DFT results

Pb$_{5}$S$_{2}$I$_{6}$ (C2/m), ultrathin sheet, number of layers: 2 by vdW-DF-cx → direction-averaged hole mass m$_{h}$ (harmonic mean) 0.887 m_0
NiCl$_{2}$ (P6$_{3}$mc), ultrathin sheet, number of layers: 3 by LDA → direction-averaged hole mass m$_{h}$ (harmonic mean) 0.808 m_0, maximum site-projected spin moment 1.354 Bohr magnetons
SrCaMg$_{4}$Al$_{4}$N$_{8}$ (P1) by LDA → direction-averaged hole mass m$_{h}$ (harmonic mean) 1.190 m_0
Al$_{2}$PAs (Pca2$_{1}$) by PBEsol → direction-averaged hole mass m$_{h}$ (harmonic mean) 0.370 m_0, Voigt–Reuss–Hill shear modulus 45.76 GPa, polycrystalline Young's modulus (Hill) 114.9 GPa, Poisson's ratio ν$_{H}$ in the Hill approximation 0.256, empirical-model Hv 6.910 GPa
Sn$_{2}$Pt$_{2}$SSe$_{7}$ (Cm) by TASK → direction-averaged hole mass m$_{h}$ (harmonic mean) 0.490 m_0
NaAlSnPbO$_{6}$ (R3) by WC → direction-averaged hole mass m$_{h}$ (harmonic mean) 3.101 m_0
alpha-ZrI$_{2}$, ultrathin sheet, number of layers: 1 by LDA → direction-averaged hole mass m$_{h}$ (harmonic mean) 0.906 m_0
BaSrSI$_{2}$ (P1) by HSE06+D3 → direction-averaged hole mass m$_{h}$ (harmonic mean) 0.996 m_0, mixing energy relative to Sr$_{2}$SI$_{2}$ and Ba$_{2}$SI$_{2}$ in the R$\bar{3}$m structure 6.367 meV/atom
Rb$_{2}$CdSbH (P2$_{1}$/m) by PBEsol (remark: doubtful) → direction-averaged hole mass m$_{h}$ (harmonic mean) 2.084 m_0
K$_{3}$InBr$_{4}$ (I4/mmm) by PBEsol → direction-averaged hole mass m$_{h}$ (harmonic mean) 0.379 m_0, Voigt–Reuss–Hill shear modulus 7.62 GPa, polycrystalline Young's modulus (Hill) 19.88 GPa, second-order elastic constant C$_{11}$ 39.74 GPa, second-order elastic constant C$_{12}$ 5.56 GPa, second-order elastic constant C$_{13}$ 5.66 GPa
Cs$_{2}$NaLaBr$_{4}$Cl$_{2}$ (I4/mmm) by PBEsol+D3(BJ) (remark: doubtful) → direction-averaged hole mass m$_{h}$ (harmonic mean) 1.341 m_0
NaGeF2Br (P21/m) by HSE06 (remark: doubtful) → direction-averaged hole mass m$_{h}$ (harmonic mean) 1.607 m_0
Na$_{3}$Ba$_{3}$As$_{2}$Bi (P$\bar{6}$2m) by r2SCAN+SOC → direction-averaged hole mass m$_{h}$ (harmonic mean) 0.277 m_0
Rb$_{4}$SbAsSn$_{2}$H$_{2}$ (Pm) by PBEsol → direction-averaged hole mass m$_{h}$ (harmonic mean) 0.344 m_0, mixing energy relative to Rb$_{2}$SbSnH and Rb$_{2}$AsSnH in the P21/m structure 5.045 meV/atom
BaSrPbS4 (P21/m) by r2SCAN → direction-averaged hole mass m$_{h}$ (harmonic mean) 0.601 m_0, median of the optical transition energies 5.763 eV
CoTeMoO6 (P21212), sheet, 1 layer by r2SCAN (remark: not the ground state) → direction-averaged hole mass m$_{h}$ (harmonic mean) 5.805 m_0, maximum site-projected spin moment 2.645 Bohr magnetons